* As1 Na1 S2 (P2_1/c): r2SCAN+rVV10 E_form -0.72 eV/atom
* Ge1 Sc4 Se3 (I4/mmm): r2SCAN E_form -1.66 eV/atom
* C3 Dy2 N6 (C2/m): r2SCAN+rVV10 E_form -0.99 eV/atom
* In3SbSe2 (I4/mmm): r2SCAN+rVV10 E_form -0.44 eV/atom